Computed values

Compound  Case  Functional  Mayer bond index of the additional H–B bond joining the two reactants  Hirshfeld partial charge summed over the first reactant's atoms [e]
exit-channel complex of the gas-phase InH2(CH3) + BH3 → InH3 + BH2CH3 ligand exchange  singlet  ωB97X-D3(BJ)  0.60  0.29